We ran r2SCAN on ThCo (#166) and found that its total magnetic moment per atom is 0.00 Bohr magnetons per atom.
We ran PBE on Sr₄Fe₃SnO₁₂ (#204) and found that its total magnetic moment per atom is 0.60 Bohr magnetons per atom.